Crystal & Symmetry & Method & Result \\
\hline
MoWTa₂C₄ & Amm2 & r²SCAN & lattice constant a 2.972 Å; unit cell dimension b 5.703 Å; lattice constant c 10.31 Å; density ρ 13.10 g cm⁻³; mean nearest-neighbour distance 2.199 Å \\
Au₄Rh₃Pt₂ & Fmm2 & GGA-PBEsol & spin polarisation near the Fermi level -10.80 %; Voigt–Reuss–Hill shear modulus 61.89 GPa; Hill-averaged Young's modulus 169.9 GPa; max. Γ phonon freq. (computed cell) 188.4 1/cm; maximum site-projected spin moment 0.513 Bohr magnetons; energy relative to the composition-weighted average of Pt₅Au₄ and Rh₅Au₄ in their I4/mmm forms 5.250 meV per atom \\
ScAl₃O₆ & R3̄ & r2SCAN+D3(BJ) & frequency of the lowest Γ-point optical mode (negative values denote imaginary frequencies) 25.13 1/cm; average electronic part of the relative permittivity 3.499; orientationally averaged refractive index in the long-wavelength limit 1.871; birefringence (ne − no) -0.022 \\
Al₃Ga₂PAs₄ & R3m & PET-OMat-S (machine-learned potential) & elastic stiffness c44 36.29 GPa; ν (Hill average) 0.245; Vickers hardness HV from an empirical formula 6.175 GPa; isotropic aggregate VP 5.528 km/s; transverse sound velocity vt of the polycrystalline aggregate 3.211 km/s; Debye temperature derived from elastic moduli 372.6 K \\